A Ga atom (bonded to 4 O; 3.99 Å from the defect) at an O vacancy (charge +2; the missing O was bonded to 2 In and 1 Ga; nearest metals In at 2.3 Å, Ga at 2.9 Å, In at 3.0 Å, Ga at 3.7 Å and Ga at 3.8 Å) in amorphous-phase InGaZnO4 was studied in r2SCAN (remark: such values missed their lab check; a learned potential made the glass), where its C_Q (e²qQ/h) of ⁷¹Ga equals -15.6 MHz and its asymmetry parameter η of the electric field gradient tensor equals 0.32.